Task: estimate the r2SCAN result for the hcp-Ru asymmetric 70° (10 -6 -4 1)/(8 -6 -2 -9) grain boundary with N impurities (lowest arrangement found, 3.97 solute atoms per nm²) (remark: not checked against measurements; the solute changed the boundary's structure; a lower structure may exist).
Answer: segregation energy from its most stable site in bulk Ru, mean per solute atom (negative if bound) -2.00 eV